Computed values

crystal, symmetry, system, theory, remark, result
Mn2Fe, C2/m, -, GGA-PBEsol, -, elastic Debye temperature θD 668.4 K
ordered In0.25Al0.75Sb, P1, -, GGA-PBEsol, doubtful, electron band mass 0.18 m₀
laurionite-type BaHOCl, -, -, HSE06 hybrid DFT, -, calculated Eg^dir 6.670 eV
Li2PtAl, F-43m, "point defect Li_Al[0], 64-atom cell", mBEEF, doubtful, density of states within about 0.4 eV of the Fermi energy 0.335 states/eV per atom
Al2BP3, -, "film with its surfaces parallel to the (100) planes, about 7 Å thick (on the ordered crystal's own axes), with As for the outermost P", GGA-PBEsol, -, average nearest-neighbor distance ⟨dNN⟩ 2.102 Å; thickness between the outermost atoms 6.194 Å; distance from a substituted site to the nearest host atom in the film 2.025 Å
Co2Ga2Sn, P-3m1, "point defect Ga_Co[0], 30-atom cell, from the pure elements", HSE06 hybrid DFT, doubtful: it includes the strain energy of another functional's geometry, formation energy E_f -0.36 eV
K2OsO2Cl4, I4/mmm, "point defect Br_Cl, 1 in 16", HSE06 hybrid DFT, -, ΔE_sub 0.33 eV
ordered Pb2SnTe2.5Se0.5, C2/m, -, mBJ, doubtful, electron band mass 0.17 m₀
SrRu2O6, P-31m, "point defect Os_Ru, 1 in 6", HSE06 hybrid DFT, doubtful: it includes the strain energy of another functional's geometry, ΔE_sub -2.74 eV
K2LiInAs2 (110), Cmce, 4.9 Å film, HSE12s, -, calculated Eg^dir 1.261 eV
MgCu3Ga2, P63/mmc, "(10-10) surface, 3.6 Å film", r2SCAN+rVV10, -, workfunction 4.45 eV
Li2SeO4, P4122, -, GGA-PBEsol, doubtful, harmonic mean of the directional hole effective masses 2.919 m₀
epsilon-MoO3, -, "point defect Au_Mo, 1 in 8", r2SCAN+rVV10, -, net μ_spin per cell 1 μB; maximum atom-resolved spin moment 0.847 μB
TiNi2Cu, Pmmn, -, HSE06 hybrid DFT, -, calculated band gap Eg 0.00 eV
BaAu2Ga2, P4/nmm, "point defect In_Ga (4-fold site), 1 in 16", r2SCAN meta-GGA, -, a 4.714 Å; cell length c 10.37 Å; average distance from the dopant site to its 4 nearest neighbors 2.793 Å; ΔV/V (per-atom volumes) 0.947 %
ordered W0.5Mo0.5Ru2Ir, Amm2, -, OFR2, -, density of states within about 0.4 eV of the Fermi energy 0.713 states/eV per atom
Ga2Se2Te, I41md, -, SG4, -, formation energy from the elements -0.46 eV per atom
ZrGe2N4, Cc, -, GGA-PBEsol, -, compression modulus 155 GPa
CaCu2Sb2O4Se2, P-1, -, r2SCAN+D3(BJ), -, density of states within about 0.4 eV of the Fermi energy 0.343 states/eV per atom
AgBS2, P21, -, r2SCAN meta-GGA, -, elastic Debye temperature θD 226.6 K
ordered Ga0.8Al0.2As0.6Sb0.4 (11-20), R3m, 4.1 Å film, GGA-PBEsol, -, surface formation energy 0.49 J/m^2
YSc3Cu4, P4/mmm, "point defect Hf_Sc (site 1 of 3), 1 in 12", DFT-LDA, -, density of states within about 0.4 eV of the Fermi energy 0.876 states/eV per atom
Ni2Cu3Al3 (10-10), P-62m, 5.6 Å film, HSEsol, -, density of states within about 0.2 eV of the Fermi energy 0.404 states/eV per atom
Ca4PdPt3In2, P1, -, PET-OMAD-S (machine-learned potential), -, formation energy from the elements -0.82 eV per atom